Calculated properties

[GW (G0W0 from HSE06)] In2AlGaSe4 (I-42m), on the lattice of In2AlGaTe4: calculated bandgap = 1.14 eV
[TASK] Ba2AgAuSb2 (P-6m2): near-Fermi-level density of states (DOS, window half-width ≈ 0.2 eV) = 0.018 states/eV per atom
[SevenNet-l3i5 (machine-learned potential)] YMn2SnSi (Cmcm): aggregate shear-wave velocity V_S = 2.544 km s⁻¹, Debye temperature derived from elastic moduli = 323.9 K
[TASK] CsZn4BiAs2 (P4/mmm), +1% uniaxial deformation along [001]: calculated bandgap = 0.38 eV
[r2SCAN meta-GGA] LiScSn2O6 (R3), +1.2% uniaxial deformation along [0001]: E_strained − E_unstrained = 1.002 meV/atom, uniaxial stress (tension positive) = 2.348 GPa
[DFT-LDA] GaB2P3 (Imm2): m_e* = 0.32 m_e
[LDA+SOC] Ni2SnIn (P4/mmm): near-Fermi-level density of states (DOS, window half-width ≈ 0.2 eV) = 0.324 states/eV per atom
[revTPSS] CaYB4 (P6/mmm): formation enthalpy = -0.39 eV per atom
[r2SCAN meta-GGA] SrAcInO4 (I4mm): mass density = 7.405 g/cm^3, avg. NN distance r_NN = 2.211 angstrom, lattice parameter along the a axis = 4.136 angstrom, cell length c = 12.94 angstrom, mean distance d_avg of the 5 nearest atoms from the In site = 2.093 angstrom
[DFT (PBEsol)] TiN (P63/mmc), starting from the wurtzite structure: near-Fermi-level density of states (DOS, window half-width ≈ 0.2 eV) = 0.478 states/eV per atom, average Fermi velocity = 4.945 10⁵ m/s, Drude ħω_p (rms average over x, y and z) = 5.635 eV, Drude plasma frequency for light polarized in the basal plane = 5.269 eV, Drude plasma energy ħω_p along the c axis = 6.303 eV, ⟨ρλ⟩ (orientational average) = 8.514 10⁻¹⁶ Ω m² [experiment: TiN (Fm-3m): plasma energy = 7 eV]
[r2SCAN meta-GGA] CaPd2Zn2 (I4/mmm): formation enthalpy = -0.56 eV per atom
[r2SCAN meta-GGA] Mo2Si3C5 (R3m): atomic volume = 11.4 A^3/atom
[r2SCAN meta-GGA] SnGe8Pb3 (Pmm2): atomic volume = 28.2 A^3/atom
[TM] Ba2Ag2Al (Immm): near-Fermi-level density of states (DOS, window half-width ≈ 0.2 eV) = 0.688 states/eV per atom
[HSE06 hybrid DFT] RbAgTe (P63/mmc), lattice parameters set to CsAgTe values: calculated direct band gap = 1.082 eV
[rVV10] Sn2Se3 (P-3m1): lattice parameter along the a axis = 4.095 angstrom, cell length c = 9.448 angstrom, mass density = 5.740 g/cm^3, avg. NN distance r_NN = 2.851 angstrom